Simulation summary

| Compound | Space group | Case | Functional | Result | expt. |
|---|---|---|---|---|---|
| B-V2O5 | C2/c | +3% shear strain between [001] and [010] | DFT-PBEsol | lowest Γ-point phonon frequency excluding acoustic modes (imaginary reported as negative) 115.0 cm^-1; mean clamped-ion dielectric constant 9.101; long-wavelength refractive index n∞ averaged over polarisation directions 3.017 | unstrained V2O5 (Pmmn): electronic permittivity = 4, refractive index = 2.42 |
| Pb2CdSn2S5 | R-3m | +1.5% biaxial strain in the (0001) plane, other dimensions held | DFT-r2SCAN | lowest Γ-point phonon frequency excluding acoustic modes (imaginary reported as negative) -50.39 cm^-1 | - |
| Al₂Zr₂Sc₄ON | I4/mmm, no. 139 | - | DFT-PBEsol | lowest Γ-point phonon frequency excluding acoustic modes (imaginary reported as negative) 91.27 cm^-1 | - |
| Cu2B2Te3S | C2 | - | PET-OMat-S (machine-learned potential) | lowest Γ-point phonon frequency excluding acoustic modes (imaginary reported as negative) 55.98 cm^-1 | - |
| Sr2MgZn | P4mm | - | PET-OMAD-S (machine-learned potential) | lowest Γ-point phonon frequency excluding acoustic modes (imaginary reported as negative) 56.73 cm^-1 | - |
| Ni₂Sc₂Si | Immm, no. 71 | - | vdW-DF2 | lowest Γ-point phonon frequency excluding acoustic modes (imaginary reported as negative) 146.0 cm^-1 | - |
| BaSrAuAg | F-43m | - | HISS | lowest Γ-point phonon frequency excluding acoustic modes (imaginary reported as negative) 41.92 cm^-1 | - |
| Ni2AuCd | P4/mmm | +1% uniaxial strain along [100] | DFT-r2SCAN | lowest Γ-point phonon frequency excluding acoustic modes (imaginary reported as negative) 81.26 cm^-1 | - |